Computed values

formula; space group; system; method; remark; result; experimental value
BaCdPCl; R3m; -; DFT (r2SCAN); -; mean electron mass 0.20 electron masses; -
Lu2MoO6; I-42m; -; hybrid DFT (HSE06); -; "computed smallest direct gap 5.329 eV; shear modulus (Hill average) 49.49 GPa; Young's modulus (Hill average) 132.6 GPa; elastic constant C11 178.3 GPa; elastic constant C12 119.0 GPa; elastic constant C13 105.2 GPa"; -
RbReF6; Fm-3m; -; SCAN+rVV10; doubtful: the average over energy may be far from the value at the Fermi level itself, and can even change the other way; density of states within about 0.2 eV of the Fermi level 1.030 states/eV per atom; -
NbNi; #123; -; MACE-MPA-0 (machine-learned potential); -; "shear modulus (Hill average) 61.26 GPa; Young's modulus (Hill average) 166.0 GPa; elastic constant C11 261.2 GPa; elastic constant C12 138.2 GPa; elastic constant C13 158.1 GPa; elastic constant C33 286.1 GPa"; NbNi (amorphous): Young's modulus 129 GPa
RuNi₂Cu₅; #12; -; DFT (r2SCAN); -; energy of formation 0.13 eV per atom; -
Ag4Cd2SnGeS8; Pm; at 3 GPa; SCAN; -; mean electron mass 0.15 electron masses; -
BaSc₂Te₄O₁₂; #2; -3.6% strain applied along the [100] axis; DFT (r2SCAN); -; volume 16.9 Å³ per atom; -
FeNi₅; #123; -; DFT (PBEsol); -; lowest optical phonon at the zone centre (negative if imaginary) 115.8 cm⁻¹; -
FeSeO; #14; -; PBEsol+DMFT; -; largest instantaneous moment of a d shell 1.359 μB; -
Ru5Pt4Mn; P4/mmm; -; hybrid DFT (HSE06); "not the ground state; doubtful"; computed band gap 0.00 eV; -
Ru₄NiCu₃Al₈; #38; -; DFT (r2SCAN); -; volume 13.0 Å³ per atom; -
BaLaNiAsO₆; #8; -; PBEsol+DMFT; -; "largest lasting moment of a d shell in the paramagnet 1.843 μB; largest instantaneous moment of a d shell 1.889 μB"; -
BaSnCl4; P4/mmm; -; DFT (PBEsol); -; "lowest optical phonon at the zone centre (negative if imaginary) -46.19 cm⁻¹; mean electronic relative permittivity 4.097; long-wavelength refractive index (mean over directions) 2.024; birefringence (extraordinary less ordinary index) -0.059"; -
PdSe₂Br₆; #2; -; rSCAN; doubtful: it includes the strain energy of another functional's geometry; energy of formation -0.37 eV per atom; -
V₂MoSi; #40; -; DFT (PBEsol); -; density of states within about 0.2 eV of the Fermi level 0.758 states/eV per atom; -
ordered Ga₀.₅Al₀.₅As₀.₂₅Sb₀.₇₅; #5; -; vdW-DF2; -; volume 31.1 Å³ per atom; -
C₁₀H₂F₄O₂S; #2; pressure: 4 GPa; HSE06+D3(BJ); -; computed smallest direct gap 4.364 eV; -
PdLi8; I4/mmm; -; DFT (LDA); doubtful: it includes the strain energy of another functional's geometry; energy of formation -0.11 eV per atom; -
ordered GeS₀.₂Se₀.₄Te₀.₄; #166; pressure: 4 GPa; SOGGA11; -; volume 20.9 Å³ per atom; -
K₂AuCuTe₂; #12; -; PBEsol+D3(BJ); -; volume 31.4 Å³ per atom; -
ZnInGeN₃; #9; -; PET-OMAD-S (machine-learned potential); -; lowest optical phonon at the zone centre (negative if imaginary) 102.9 cm⁻¹; -
AgInGa₅; #123; -; DFT (PBEsol); -; energy of formation 0.05 eV per atom; -
KLaTi2O6; P4/mmm; -; MACE-MPA-0 (machine-learned potential); -; volume 12.2 Å³ per atom; -
C₁₄H₁₄Cl₂N₂OZn; #2; pressure: 3 GPa; HSE06+D3(BJ); -; computed smallest direct gap 2.612 eV; -
MgVO₃; #63; (010) biaxial strain, ε∥ = -3%, ε⊥ = 0; DSH; -; "largest spin moment on one atom 1.060 μB; median energy of the optical transitions 13.76 eV"; -
CdCrSi₄O₁₀; #130; -; DFT (PBEsol); -; "density 3.565 g/cm³; mean distance to the nearest neighbour 1.681 Å; lattice constant a 7.329 Å; lattice constant c 15.15 Å; mean distance from the Cd site to its 4 nearest neighbours 2.283 Å"; -
LaNi2In; R-3m; -; SevenNet-l3i5 (machine-learned potential); without LO-TO splitting; top optical phonon 200 cm⁻¹; -
HgPb₃Se₂Te₂; #65; -; DFT (r2SCAN); -; volume 30.9 Å³ per atom; -
HfNbSnS₆; #149; -; DFT (LDA); -; computed band gap 0.00 eV; -
CH₇Ga₃O; #2; (010) biaxial strain, ε∥ = -3.6%, ε⊥ = 0; HSE06+D3(BJ); doubtful; hole mass (harmonic mean over directions) 0.898 m_e; -
Ni₂Ag₂Cu₃Al₃; #8; pressure: 9 GPa; EAM (force field); doubtful: this method may have relaxed the cell to another structure than the given one; volume 13.8 Å³ per atom; -
ScFe2CoC; P4/mmm; -; rVV10; -; computed band gap 0.00 eV; -